First-principles data

Task: estimate the r2SCAN result for trigonal Cd6Zn2S2AsSe5 (P3m1) (distant dopant pair) (remark: doubtful).
Answer: binding energy E_b of the defect pair (negative for attraction) 0.043 eV

Task: estimate the r2SCAN result for a neutral Ga vacancy (site 2 of 2) in Ga2NAs (Pmc21) (32-atom cell).
Answer: density of states within about 0.4 eV of the Fermi energy 0.211 states/eV per atom

Task: estimate the r2SCAN result for MgCu3Ga2 (P63/mmc).
Answer: atomic volume 14.1 Å3/atom

Q: What does PBEsol give for a platinum substitutional on nickel (PtNi) in tetragonal ZrNiSi (P4/nmm) (1/8 substitution)?
A: The ΔE_sub is -0.34 eV.

Task: estimate the r2SCAN+D3(BJ) result for monoclinic LaAuS2(010) surface (C2/m) (6.9 Å slab).
Answer: CBM depth below vacuum 3.33 eV

Task: estimate the r2SCAN+D3(BJ) result for ZrTi2Nb2N5 (I4mm).
Answer: atomic volume 10.5 Å3/atom

Task: estimate the EAM (force field) result for Co2Ni3Pd3 (P2/m).
Answer: atomic volume 12.7 Å3/atom

Task: estimate the PBEsol result for Ag2HgGeS2Te2 (C2).
Answer: atomic volume 26.3 Å3/atom